Calculated properties

Ni4Mo [I4/m, #87], (110) plane strained biaxially by +2% | LAK | N(E) within ~0.2 eV of E_F: 1.003 states/eV per atom
Co5MoWTa [Amm2, #38] | DFT (r2SCAN) | N(E) within ~0.2 eV of E_F: 0.787 states/eV per atom | degree of spin polarisation around E_F: 6.04 % | highest spin magnetic moment among all atomic sites: 1.381 μ_B
Al4Cu3La2Mg [P-4m2, #115] | DFT (r2SCAN) (remark: doubtful) | N(E) within ~0.2 eV of E_F: 0.628 states/eV per atom
VHf2S2Se4 [P3m1, #156] | r2SCAN+rVV10 | N(E) within ~0.2 eV of E_F: 0.237 states/eV per atom | degree of spin polarisation around E_F: 73.19 % | highest spin magnetic moment among all atomic sites: 1.428 μ_B
Pt4Ni4Ga [I4/mmm] | DFT (PBEsol) | N(E) within ~0.2 eV of E_F: 1.229 states/eV per atom | degree of spin polarisation around E_F: -14.83 % | Voigt–Reuss–Hill shear modulus: 92.41 GPa | E_VRH: 246.1 GPa | elastic constant C11: 380.2 GPa | elastic constant C12: 150.3 GPa
CsCl-type InRh [Pm-3m, #221] | MS-B86bl | N(E) within ~0.2 eV of E_F: 0.603 states/eV per atom | average v_F: 3.706 10⁵ m/s
Ga2Y [P6/mmm, #191] | MGGAC | N(E) within ~0.2 eV of E_F: 0.351 states/eV per atom | average v_F: 6.849 10⁵ m/s
CuZnAs [P63mc], -4.5% biaxial strain in the (11-20) plane | SCAN+rVV10 | N(E) within ~0.2 eV of E_F: 0.075 states/eV per atom
GaCdNi4Ti2 [P4/mmm, #123] | DFT-LDA | N(E) within ~0.2 eV of E_F: 0.915 states/eV per atom
Ru2Fe2Ti2ZrHf [P-4m2, #115] | rVV10 | N(E) within ~0.2 eV of E_F: 0.302 states/eV per atom
LiAg9 [Pmmm, #47], lattice fixed to that of Ag9Cu | MGGAC (remark: doubtful: the k-mesh, or the interpolation on it, may be too coarse) | N(E) within ~0.2 eV of E_F: 0.253 states/eV per atom
GaCoRuTa [F-43m, #216], (111) plane strained biaxially by +2% | PBEsol+SOC | N(E) within ~0.2 eV of E_F: 0.537 states/eV per atom | highest spin magnetic moment among all atomic sites: 0.804 μ_B | largest magnitude of the atomic orbital moment μ_L: 0.039 μ_B
CoRuW [P6_3/mmc, #194] | r2SCAN-L | N(E) within ~0.2 eV of E_F: 0.598 states/eV per atom
Rh [Fm-3m], +1% biaxial strain in the (110) plane | AM05 | N(E) within ~0.2 eV of E_F: 1.316 states/eV per atom | average v_F: 6.064 10⁵ m/s | elastic strain energy: 4.925 meV atom⁻¹ | average in-plane stress (tensile positive): 6.105 GPa
Ti3Ru2Cu [P4/mmm], +1.6% uniaxial strain along [001] | SG4 | N(E) within ~0.2 eV of E_F: 0.694 states/eV per atom | elastic strain energy: 1.692 meV atom⁻¹ | stress along the uniaxial loading direction (positive for tension): 2.695 GPa
AlB4NP4 [R3m, #160], at a pressure of 5 GPa | DFT-LDA | N(E) within ~0.2 eV of E_F: 0.206 states/eV per atom
In2NiCu3Au2 [Amm2, #38] | DFT (PBEsol) | N(E) within ~0.2 eV of E_F: 0.366 states/eV per atom
TaCoNi2O6 [R3, #146] | DFT (r2SCAN) (remark: doubtful) | N(E) within ~0.2 eV of E_F: 0.416 states/eV per atom
Bi2TiSb [Cmc2_1, #36], lattice fixed to that of HfBi2Sb | AM05 | N(E) within ~0.2 eV of E_F: 0.632 states/eV per atom
PbSiGe2 [Amm2, #38], uniaxially strained by +0.8% along [100] | WC | N(E) within ~0.2 eV of E_F: 0.082 states/eV per atom
CoNbTa2Zr2 [C2/m, #12] | DFT-LDA | N(E) within ~0.2 eV of E_F: 0.812 states/eV per atom
IrAl8 [I4/mmm], at 10 GPa | DFT (PBEsol) | N(E) within ~0.2 eV of E_F: 0.413 states/eV per atom
Ru2Mo [C2/m, #12], +3% uniaxial deformation along [100], cell otherwise fixed | WC | N(E) within ~0.2 eV of E_F: 0.863 states/eV per atom
PdCo3Fe4 [I4/mmm, #139] | BEEF-vdW | N(E) within ~0.2 eV of E_F: 0.747 states/eV per atom | degree of spin polarisation around E_F: -65.68 % | highest spin magnetic moment among all atomic sites: 2.753 μ_B
AgAu5Sb [P4/mmm, #123] | DFT (PBEsol) | N(E) within ~0.2 eV of E_F: 0.424 states/eV per atom
V4HfC4P [I4/mmm, #139] | DFT-LDA | N(E) within ~0.2 eV of E_F: 0.695 states/eV per atom
AgPt6Sc [P4/mmm, #123], (001) plane strained biaxially by -0.8% | DFT-LDA | N(E) within ~0.2 eV of E_F: 0.936 states/eV per atom | elastic strain energy: 1.843 meV atom⁻¹ | average in-plane stress (tensile positive): -2.486 GPa
PtCoFe [P6_3/mmc, #194], at a pressure of 4.5 GPa | mBEEF | N(E) within ~0.2 eV of E_F: 0.282 states/eV per atom | degree of spin polarisation around E_F: -2.73 % | highest spin magnetic moment among all atomic sites: 3.035 μ_B
Pt2NiGe3 [R3m] | DFT (PBEsol) | N(E) within ~0.2 eV of E_F: 0.606 states/eV per atom
In5Ti3 [Cmmm, #65] | DFT-LDA | N(E) within ~0.2 eV of E_F: 0.686 states/eV per atom
FeCu2BaS4 [I-42m, #121] | DFT (PBEsol) | N(E) within ~0.2 eV of E_F: 0.528 states/eV per atom | degree of spin polarisation around E_F: 57.01 % | highest spin magnetic moment among all atomic sites: 2.995 μ_B
YbLa2O4I [P4/mmm] | SCAN | N(E) within ~0.2 eV of E_F: 0.624 states/eV per atom